Simulation summary

At the B3LYP-D4/C-PCM with 12 explicit outer waters level, [Hf(C₃H₂O₄)₂(H₂O)₃]⁰(aq) (pentagonal bipyramidal, singlet, ligand bound by 4 carboxyl O; ligand, in any protonation state: malonate) shows a mean Hf–O_carboxyl distance of 2.136 Å, a mean Hf–O(water) bond distance of 2.193 Å, a no. of H-bonds donated to outer H₂O of 6 and a count of accepted hydrogen bonds from outer-sphere water of 6.
At the B3LYP-D4/C-PCM with 12 explicit outer waters level, [Hf(C₂H₃O₂)(OH)₃(H₂O)₃]⁰(aq) (capped octahedral, singlet, ligand bound by 1 carboxyl O; ligand, in any protonation state: acetate) shows a mean Hf–O_carboxyl distance of 2.277 Å, a mean Hf–OH bond distance of 2.075 Å, a mean Hf–O(water) bond distance of 2.272 Å, a no. of H-bonds donated to outer H₂O of 6 and a count of accepted hydrogen bonds from outer-sphere water of 7.